Calculated properties

Compound, Space group, System, expt., Method, Remark, Result
B4InN4P, "R3m, #160", -, -, HSE06, -, elastic constant C33 588.8 GPa; elastic constant C44 126.5 GPa; Poisson's ratio (Hill average) 0.272
Al6Sc2Y(10-10) surface, "P6/mmm, #191", 6.7 Å slab, -, r²SCAN, -, surface energy 1.38 J/m2
rhombohedral lanthanum aluminate, "R-3c, #167", "Al-site W, 1 of 8 replaced", "undoped LaAlO3 (perovskite, R-3c): band gap 5.6 eV", r²SCAN+D3(BJ)-ATM, -, theoretical widest gap near the Fermi level 2.968 eV; theoretical gap between filled and empty levels 1.447 eV
Cu2PdPt, "Fm-3m, #225", -, -, MGGAC, -, density of states within about 0.2 eV of the Fermi level 1.049 states/eV per atom; mean Fermi velocity 2.074 10⁵ m/s
Al3In4P7, "R3m, #160", "neutral Al vacancy (site 2 of 3), vs. pure elements, 42 atoms/cell", -, LDA, doubtful: it includes the strain energy of another functional's geometry, formation energy 4.41 eV
CdF6MgRb2(110) surface, "Fm-3m, #225", 9.0 Å slab, -, r²SCAN, -, electron affinity 3.90 eV
BaO6Ru2Sr, "Imm2, #44", -, -, OFR2, -, formation energy -1.93 eV/atom
AlHf5Pb2, "I4/mcm, #140", -, -, PET-MAD-S 1.6 (machine-learned potential), -, formation energy -0.26 eV/atom
LaLuO3, P63/mmc, "neutral Lu vacancy, 30-atom cell", -, r²SCAN, -, net spin moment of the cell 3 μB; largest spin moment on one atom 0.625 μB
Rb2CuBr3, Pnma, "neutral Br vacancy (site 2 of 3), 48-atom cell, from the pure elements", -, HSE06, doubtful: it includes the strain energy of another functional's geometry, formation energy 4.45 eV
LiNb3O8, Cm, "Pb substituting for Li, 1 in 4", -, HSE06, doubtful: it includes the strain energy of another functional's geometry, substitution energy 3.65 eV
P3Tc2, -, "(100) surface slab, ca. 10 Å thick, outermost phosphorus exchanged for antimony", -, PBEsol, -, density of states within about 0.2 eV of the Fermi level 0.533 states/eV per atom
Ga5InSr5, "P-6m2, #187", "neutral Ga interstitial, vs. pure elements, 33 atoms/cell", -, PBEsol, -, formation energy 0.81 eV
calcium hafnate, "R-3, #148", -, CaHfO3 (Pnma): formation enthalpy -433 kcal/mol (298 K), r²SCAN+D3(BJ)-ATM, -, formation energy -3.66 eV/atom
AcOBr, P4/nmm, "neutral O vacancy, 24-atom cell", -, PBEsol, -, mean outward shift of the defect site's first shell of neighbours 0.057 Å; largest shift of a host atom 0.057 Å
CrP4Si4, "P1, #1", "P-site S (site 1 of 4), 1 of 16 replaced", -, PBEsol, "doubtful: the average over energy may be far from the value at the Fermi level itself, and can even change the other way", spin polarisation near the Fermi level -77.90 %
As4O2S3Se, "Cm, #8", -, -, LDA, -, mean electron effective mass 0.50 m_e
NaCN4H3O, "Pmma, #51", -, -, HSE06+D3, -, theoretical band gap 6.26 eV
AsGa3NSb, "Cm, #8", -, -, HSE06, -, density of states within about 0.2 eV of the Fermi level 0.064 states/eV per atom
Al8RhY2, "P4/mmm, #123", "neutral interstitial He atom, 33-atom host supercell", -, r²SCAN, -, largest shift of a host atom 0.072 Å
AsClSr2(11-20) surface, "R-3m, #166", 6.7 Å slab, -, PET-OMat-S (machine-learned potential), -, surface energy 0.64 J/m2
Pt4S3Se5, "Pm, #6", "atomically thin sheet, layer count 2", -, HSE12s, doubtful, electron affinity 4.48 eV
Sb2Ti8Zn(110) surface, "C2/m, #12", 7.8 Å slab, -, r²SCAN+rVV10, -, surface energy 1.97 J/m2
PtRh2Y, "C2/m, #12", "neutral Pt vacancy (site 2 of 2), 36-atom host supercell", -, r²SCAN, -, density of states within about 0.4 eV of the Fermi level 0.692 states/eV per atom
Au2MgScSi2, "P-6m2, #187", "neutral Si vacancy, 24-atom host supercell", -, HSE06, -, density of states within about 0.4 eV of the Fermi level 0.290 states/eV per atom
As2GeSr2, "P21/c, #14", -, -, mBEEF, -, onset of strong absorption (10 per μm) 1.467 eV; reflectance at 589 nm 34.67 %; extinction coefficient at 589 nm 1.010; refractive index at 193 nm 1.445; extinction coefficient at 193 nm 1.947
CsNaSb, "I4/mmm, #139", -, -, PBEsol, -, lowest optical phonon at the zone centre (negative if imaginary) 35.22 cm⁻¹
cupric oxide, "P42/mmc, #131", -, -, r²SCAN+SOC, -, density of states within about 0.4 eV of the Fermi level 0.569 states/eV per atom
SrPdMnGe2, I-4m2, "(100) surface, 8.5 Å film", -, rev-vdW-DF2, -, net magnetic moment 0.63 μB/atom
Ga26Hf9In, "I-4m2, #119", -, -, r²SCAN+SOC, -, density of states within about 0.4 eV of the Fermi level 0.253 states/eV per atom
NSc6Sn2, "Fm-3m, #225", "neutral Sn interstitial, vs. pure elements, 36 atoms/cell", -, r²SCAN, -, formation energy 2.59 eV
Au2Cu3Zn3, "Pmmm, #47", "Cu-site Ni (next to 4 Au, 4 Cu and 4 Zn), 1 of 12 replaced", -, BEEF-vdW, doubtful: it includes the strain energy of another functional's geometry, substitution energy 0.01 eV